Calculated properties

crystal & space group & case & theory & remark & defect formation energy [eV] \\
\hline
tetragonal Ta$_2$VW$_3$ & P4/mmm & Vac$_\text{W}^{×}$ (14-fold site), 24-atom supercell, referenced to the pure elements & optB88-vdW & doubtful: it includes the strain energy of another functional's geometry & 3.15 \\